Computed values

PBEsol run on In3Al3P2Sb4 (P3m1), at 3 GPa finished: calculated E_gap = 0.00 eV
HSE06 run on magnesium selenide (MgSe) (R3m), +1.6% uniaxial deformation along [1-100] finished: calculated E_gap = 3.59 eV; vs measured: unstrained MgSe (zinc blende, F-43m): band gap 4.05 eV (300 K)
r2SCANh run on half-Heusler HfIrSb (F-43m) finished: calculated E_gap = 1.93 eV
PBEsol run on platinous sulfide (PtS) (P4_2/mmc), -1.5% strain along [100], no Poisson relaxation finished: calculated E_gap = 0.51 eV; vs measured: unstrained PtS (P42/mmc): band gap 0.64 eV (thermal gap)